Computed values

- amorphous In-Ga-Zn oxide (In:Ga:Zn = 4:2:3), O atom (neighbours Ga at 1.81 Å (which has 4 O), Ga at 1.85 Å (4 O), Zn at 2.13 Å (4 O), In at 2.35 Å (6 O); 3.1 Å from the defect) at an O vacancy (charge +2; the missing O was bonded to 1 In, 1 Ga and 2 Zn; nearest metals Zn at 2.3 Å, Zn at 2.3 Å, Ga at 2.9 Å, Ga at 3.2 Å and In at 3.7 Å): HSE06 ΔSCF on r2SCAN geometries (remark: not checked against measurements; a learned potential made the glass; includes a lasting rearrangement of the glass; without the cell's charged background, about 0.2 eV higher per unit of positive charge) ΔBE(O 1s) relative to the O mean in the defect-free film 1.31 eV
- SiO2(101) (α-cristobalite, single SiOH: 4.9 nm⁻²), O atom (in C6H20HfN3O3Zr; bonded to H and Hf; accepting an H bond from O) of the adsorbed product of the step Hf-O-H* + Zr(NMe2)4 → Hf-O-Zr(NMe2)3* + HNMe2 (earlier: HfCl4 binds at O-H and loses Cl as HCl, then H2O replaces the grafted group's Cl with OH, releasing HCl (three times)), areal coverage of 0.61 per square nanometer: PBEsol ΔSCF on r2SCAN+rVV10 geometries (remark: not checked against measurements; the product may have lower forms) shift in O 1s core ionisation energy relative to oxygen attached to 2 H in H2O gas -1.98 eV
- amorphous In-Ga-Zn oxide (In:Ga:Zn = 3:1:1), O atom (of a hydroxyl; neighbours Ga at 1.88 Å (which has 4 O), In at 2.36 Å (5 O); H at 0.993 Å; 0.99 Å from the defect) at an O vacancy holding two H (charge +2; as one H on metal and a hydroxyl; the missing O was bonded to 3 In and 1 Ga; nearest metals Ga at 1.7 Å, In at 2.3 Å, In at 2.6 Å, In at 2.9 Å and In at 3.3 Å): r2SCAN ΔSCF (remark: a learned potential made the glass; without the cell's charged background, about 0.2 eV higher per unit of positive charge) ΔBE(O 1s) relative to the O mean in the defect-free film 1.45 eV
- InGaZnO4 (amorphous, low density, 5.53 g/cm³), O atom (of a hydroxyl; neighbours Zn at 2.01 Å (which has 4 O), Ga at 2.09 Å (5 O), In at 2.25 Å (6 O); H at 0.990 Å; 0.99 Å from the defect) at interstitial H (charge -1; as a hydroxyl; nearest metals Zn at 2.4 Å, Ga at 2.4 Å, Ga at 2.5 Å, Ga at 2.6 Å and In at 2.7 Å): r2SCAN ΔSCF (remark: a learned potential made the glass; metals trap two of the electrons, and in HSE06 such forms are almost never as stable as charge +1; includes a lasting rearrangement of the glass; without the cell's charged background, about 0.2 eV higher per unit of positive charge) ΔBE(O 1s) relative to the O mean in the defect-free film 0.99 eV